Simulation summary

## bare W(110), reaction Si(nBu)(OH)3 → Si(nBu)(OH)2* + OH* (Si(nBu)(OH)3 = butyltrihydroxysilane), 1.13 nm² cell, gas at 10 Pa
transition-state theory on rev-vdW-DF2//r2SCAN+rVV10 results
remark: this method missed its lab check on sticking probabilities
log10 of the backward rate constant (s⁻¹) at 250 °C: 6.1

## gas-phase DEA reaction RhFCl + e⁻ → RhCl + F⁻
r2SCAN-D4//ωB97X-D3(BJ) results
remark: not checked against measurements
thermodynamic threshold energy at 0 K: 0.94 eV

## Al(N(CH₃)₂)* → Al* + N(CH₃)₂* on Al-terminated RuAl(100)
rev-vdW-DF2 results
remark: this method puts whole depositions too far uphill
reaction energy for separately adsorbed reactants and products: 0.43 eV

## amorphous InGaZnO₄ with a low mass density of 5.24 g cm⁻³, Zn atom (neighbours O at 1.94, 1.95, 1.98 and 2.17 Å; nearest metal In at 3.10 Å; 2.6 Å from the defect) at interstitial H (charge +1; as a hydroxyl; nearest metals Ga at 2.5 Å, Ga at 2.6 Å, Zn at 2.6 Å, In at 2.7 Å and Ga at 2.9 Å)
DFT (r2SCAN) results
remark: not checked against measurements; a learned potential made the glass; without the cell's charged background, about 0.2 eV higher per unit of positive charge; with the core hole its sign may differ
initial-state ΔBE(Zn 1s) vs. the Zn mean in the defect-free film: 0.26 eV
initial-state chemical shift of the Zn 1s XPS binding energy from the same atom's defect-free value: 0.65 eV

## Si(100)-(2×1) slab fully Br-capped at the dimers, one Br per dimer atom, etch step (*Si)2(*SiBr)SiBr + Br2(g) → (*Si)2SiBr2 + *SiBr2 (Br2 breaking the Si-Si dimer bond), 1.18 nm² supercell
HSE06-D3(BJ)//r2SCAN+rVV10 results
remark: r2SCAN+rVV10 missed its lab check on barriers; a ligand bridges two atoms, which the equation doesn't show; a lower path may exist
reverse activation energy: 0.79 eV

## initially bare Mo(110), then modified (added Cl: 3.6 per nm²), recoil ejection of Cl from the surface, kick along the outward normal to the Cl atom, which has 3 Cl-Mo bonds to the surface and is outermost, 0.84 nm² cell at 0 K
r2SCAN+rVV10 on r2SCAN geometries results
remark: the same calculation in r2SCAN missed its lab check on differences between elements' cohesive energies
vertical dissociation energy for removing a neutral chlorine atom at fixed geometry: 4.66 eV

## a-SiO₂ with an OH site density of 4.1 sites/nm², reaction [C11H19O2]* + HfCp(NMe2)3 → NMe2* + [C11H19O2]Hf(C5H5)(NMe2)2* (HfCp(NMe2)3 = (cyclopentadienyl)tris(dimethylamido)hafnium) at a full inhibitor layer of 2,2,6,6-tetramethyl-3,5-heptanedione (enol) (bound by Hthd + OH* → C11H19O2* + H2O; 1.4 per nm²), less one molecule per cell,, surface cell area 1.45 nm², p = 10 Pa
transition-state theory on r2SCAN+rVV10 results
remark: not checked against measurements; an unconfirmed saddle; one patch of a glass that a learned potential made; other bonds change too; the slab has a lower form; with estimated vibrations
base-10 logarithm of the per-site net rate in s⁻¹ at 150 °C, assuming no competing reactions: -28.1
base-10 logarithm of the per-site net rate in s⁻¹ at 250 °C, assuming no competing reactions: -23.7
base-10 logarithm of the per-site net rate in s⁻¹ at 350 °C, assuming no competing reactions: -20.7

## AbbA BaC structure of the antiparallel (AP) bilayer with SnS₂ above GaSe, sites labeled bottom to top, uppercase for anions and lowercase for cations, strained to the same lattice parameter
r2SCAN+rVV10 results
remark: not checked against measurements
vertical distance between the nearest atomic planes of adjacent layers: 3.184 angstrom
potential step ΔV (upper minus lower vacuum): -73.7 mV
rigid-layer shear mode frequency: 15.8 cm-1
rigid-layer breathing mode frequency: 29.2 cm-1
electron transfer between the layers (positive when the upper layer gains electrons): 2.46 ×10¹² cm⁻²

## amorphous In-Ga-Zn-O (In:Ga:Zn = 1:4:1), O atom (neighbours Ga at 1.93 Å (which has 5 O), Ga at 1.96 Å (3 O), In at 2.19 Å (5 O); 2.74 Å from the defect) at an O vacancy holding two H (charge +1; as H2; the missing O was bonded to 3 Ga; nearest metals Ga at 1.9 Å, Ga at 2.4 Å, Ga at 2.8 Å, Ga at 3.0 Å and Ga at 3.2 Å)
HSE06 on r2SCAN geometries results
remark: not checked against measurements; a learned potential made the glass; this form is never the stable one in HSE06
Fermi contact coupling A_iso of ¹⁷O: -70.3 MHz
smallest-magnitude principal value of the ¹⁷O hyperfine tensor: -60.1 MHz
intermediate-magnitude principal component of the oxygen-17 hyperfine interaction: -60.5 MHz
¹⁷O hyperfine tensor eigenvalue of greatest magnitude: -90.2 MHz

## gas-phase dissociative ionization e⁻ + MoO2(acac)2 → MoO2(acac) + acac⁺ (rearranged) + 2 e⁻, acac: acetylacetonato
r2SCAN-D4//ωB97X-D3(BJ) results
remark: not checked against measurements
thermodynamic threshold energy at 0 K: 11.75 eV

## amorphous In-Ga-Zn-O (In:Ga:Zn = 1:3:6), O atom (bonded to 1 In, 1 Ga and 2 Zn; 3.12 Å from the defect) at an O vacancy holding one H (charge +1; as H on metal; the missing O was bonded to 1 In and 2 Zn; nearest metals Zn at 1.9 Å, In at 2.1 Å, Zn at 2.4 Å, Zn at 3.0 Å and Zn at 3.0 Å)
LAK on r2SCAN geometries results
remark: such values missed their lab check; a learned potential made the glass
C_Q(¹⁷O): -2.27 MHz

## α-quartz GeO2 (P3121), vacancy of Ge, charge -1, spin 1/2, about C1 symmetry, nucleus: O with 1 O at 1.45 Å and 1 Ge at 1.81 Å, part of the defect, 2.9 Å from the atom with the most spin
DD-PBE0 on HSE06 geometries results
remark: this charge is never the stable one
isotropic ¹⁷O HFCC: -2.47 MHz
¹⁷O anisotropic hfi parameter (A∥ − a)/2: -1.14 MHz
oxygen-17 quadrupole coupling constant (QCC): -18.6 MHz
integrated spin magnetization in the atom's Voronoi volume: 0.005 electrons